DFT (PBEsol) gives ordered PbZr0.5Ti0.5O3 in Pmm2, No. 25 (-4.5% uniaxial strain along [010]) a mean atomic volume of 13.7 A^3/atom.
HSE06@PBE gives ordered Ge0.375Si0.625 in Amm2, No. 38 a calculated electronic band gap of 0.90 eV.
mBJ predicts that ScBiAl2O6 in R3 (+0.8% uniaxial strain along [0001]) has a harmonic mean of the directional hole effective masses of 1.886 m_0.
MACE-MPA-0 (machine-learned potential) gives thorium hexaboride (ThB6) in Pm-3m, No. 221 (+1.6% biaxial strain in the (001) plane) an E_strain of 7.075 meV/atom and a half-trace of the in-plane stress tensor (compression negative) of 6.918 GPa.
PET-OMat-S (machine-learned potential) predicts that ZrTiSi2 in Pmmm has a ΔHf of -0.51 eV per atom.
PBE0@PBE predicts that 2H-aluminium phosphide has a calculated electronic band gap of 3.33 eV. Measurements on AlP (zincblende, F-43m) find a band gap of 2.45 eV (298 K, indirect).
DFT (PBE) gives HoNiAs2 in P4/nmm, No. 129 a cell parameter a of 3.951 Å and a cell parameter along the c axis of 9.323 Å.
PET-OMat-S (machine-learned potential) gives CoAg2Cu in Pmm2 a lowest zone-center optical phonon frequency (negative if imaginary) of 71.90 1/cm.
DFT (PBEsol) predicts that Hg4SSe2Te in P3m1 (remark: doubtful) has a C44 of 11.27 GPa, a Poisson's ratio (Voigt–Reuss–Hill average) of 0.403, an isotropic aggregate VP of 2.814 km s⁻¹, a polycrystalline shear wave velocity of 1.136 km s⁻¹ and a Debye temperature (elastic) of 124.2 K.
DFT (PBEsol) predicts that PtIr2CoSi4 in Pm has a ΔHf of -0.72 eV per atom.
GFN1-xTB (tight binding) predicts that ordered AlP0.2As0.8 in R3m, No. 160 (+0.5% biaxial strain in the (0001) plane) has an E_strain of 0.455 meV/atom and a half-trace of the in-plane stress tensor (compression negative) of 0.660 GPa.
TASK predicts that Ge8S3Se2Te3 in C2/m has a calculated electronic band gap of 0.35 eV.